Within DFT-r2SCAN, Mn8AgO13 in R-3 is found to have a magnetic moment of 1.41 μB/atom.

Within DFT (LDA), a two-dimensional crystal of FeNiO4 is found to have a magnetic moment of 0.33 μB/atom.

CoCu in Pm-3m, cubic was studied in DFT (LDA), where its magnetic moment equals 0.77 μB/atom.

Within PW91, ScMn2Sb2 in P-3m1, trigonal (ε_biax = -2.4% in the (0001) plane) is found to have a magnetic moment of 0.00 μB/atom.